DFT results

Crystal	Method	Remark	log10(k_f/s⁻¹) at 200 °C	log10(k_f/s⁻¹) at 300 °C	log10(k_f/s⁻¹) at 400 °C	log10 k_b (s⁻¹ per site, unit coverages) at 300 °C
CH3N(CH)CH2(a) → CH3N(CH)CH(a) + H(a) on RhAl(110)-Al/Rh	harmonic transition-state theory on rev-vdW-DF2	this method missed its lab check on barriers	5.9	7.1	7.9	8.5